Computed values

When tetragonal (P42/nmc) Hf0.5Zr0.5O2 with Al on 12.5% of the cation sites and Mo on 6.25% of the cation sites (stress-free, one quasi-random Hf13Zr13Al4Mo2O64 cell) is calculated with r2SCAN+rVV10 (remark: the tetragonal cell is distorted, and is tetragonal only on average), the mean Born effective charge on Al atoms is 3.29 e, the mean Born effective charge on Hf atoms is 5.24 e, the mean Born effective charge on Zr atoms is 5.31 e, the mean Born effective charge on Mo atoms is 6.15 e and the mean Born effective charge on O atoms is -2.54 e. We ran r2SCAN+rVV10 on P21/c HfO₂ with 6.25% of the cations replaced by Al and 3.12% by Mo (fully relaxed Hf₂₉Al₂MoO₆₄ supercell, one special quasi-random structure) and found that its mean Born effective charge on Al atoms is 3.46 e, its mean Born effective charge on Hf atoms is 5.14 e, its mean Born effective charge on Mo atoms is 6.15 e and its mean Born effective charge on O atoms is -2.53 e.